DFT results

| crystal | symmetry | functional | bulk modulus [GPa] |
|---|---|---|---|
| Ca1 S2 Sn1 | P4/mmm, no. 123 | PET-OMat-S (machine-learned potential) | 55 |